LDA run on Mg3Au2Zn4 in C2/m, Li substituting for Zn (next to 2 Au, 6 Mg and 2 Zn), 1 in 16 (remark: doubtful: it includes the strain energy of another functional's geometry) finished: substitution energy = -0.38 eV
SCAN+rVV10 run on AlB2-type ScB2 in P6/mmm, Sb substituting for Sc, 1 in 8 (remark: doubtful: it includes the strain energy of another functional's geometry) finished: substitution energy = 5.35 eV
r²SCAN-L run on Zr₃O in P6₃22, No. 182, nickel on the zirconium site (NiZr), 1 in every 18 substituted (remark: doubtful: it includes the strain energy of another functional's geometry) finished: substitution energy = 1.35 eV
r²SCAN run on SrLa₄ in I4/mmm, No. 139, yttrium on the strontium site (YSr), 1 in every 5 substituted finished: substitution energy = 0.13 eV
r²SCAN run on Nb2FeB2 in P4/mbm, Pt substituting for Fe, 1 in 6 finished: substitution energy = -0.12 eV
PET-OMat-S+D3(BJ) (machine-learned potential) run on CsMo₃S₃ in P6₃/m, No. 176, titanium on the molybdenum site (TiMo), 1 in every 12 substituted finished: substitution energy = -0.72 eV
LDA run on Sc2In2GaN5 in Immm, Cd substituting for Sc, 1 in 6 (remark: doubtful: it includes the strain energy of another functional's geometry) finished: substitution energy = 6.42 eV
PBEsol run on orthorhombic SrCuO₂, scandium on the strontium site (ScSr), 1 in every 8 substituted finished: substitution energy = -0.81 eV
LAK run on MgRh₂ in Fd3̄m, No. 227, calcium on the magnesium site (CaMg), 1 in every 8 substituted (remark: doubtful: it includes the strain energy of another functional's geometry) finished: substitution energy = -0.63 eV
HSE06 run on In2Si2O7 in Fd-3m, Se substituting for In, 1 in 8 finished: substitution energy = 5.41 eV
r²SCAN+SOC run on Ti₃MnRh₂ in P4/mmm, No. 123, zirconium on the titanium site (ZrTi) (14-fold site), 1 in every 12 substituted finished: substitution energy = 0.55 eV
r²SCAN run on Cs₂BaCd₂Te₄ in P1̄, No. 2, iodine on the tellurium site (ITe) (3-fold site), 1 in every 12 substituted (remark: doubtful) finished: substitution energy = 0.64 eV
HSE06 run on NaCNS in Pnma, No. 62, phosphorus on the sulfur site (PS), 1 in every 8 substituted finished: substitution energy = 2.24 eV
LDA run on Zr₂MoB₆ in P6/mmm, No. 191, hafnium on the zirconium site (HfZr), 1 in every 12 substituted (remark: doubtful: it includes the strain energy of another functional's geometry) finished: substitution energy = -0.04 eV
PBEsol run on Cs3RbHg2Sn2 in Pm, Sr substituting for Rb, 1 in 4 finished: substitution energy = -0.06 eV
HSE06 run on ZrOsAs in P31m, No. 157, aluminum on the arsenic site (AlAs) (next to 6 Os and 3 Zr), 1 in every 9 substituted finished: substitution energy = -0.83 eV